According to HSE06+D3(BJ)//r²SCAN+rVV10, a cluster of 6 Nb atoms on a single layer of 1T-PtSe2 (lowest-energy structure found, unreacted with the surface) (remark: the same calculation in r2SCAN+rVV10 missed its lab check; a much lower form may have been missed; a larger cell may hold a lower, longer shape; rests on an intact structure that is metastable against reacting with the surface; the program warned about an electronic state; the flat form isn't level) has a binding energy per atom relative to free atoms (positive = bound) of 4.80 eV.
According to r²SCAN+rVV10, Mn_3 supported on CH3-passivated Si(111), every top-layer Si atom capped by a single CH3 (lowest-energy structure found, unreacted with the surface) (remark: this method missed its lab check; may include a change of the surface itself; rests on an intact structure that is metastable against reacting with the surface) has a binding energy per atom relative to free atoms (positive = bound) of 0.82 eV.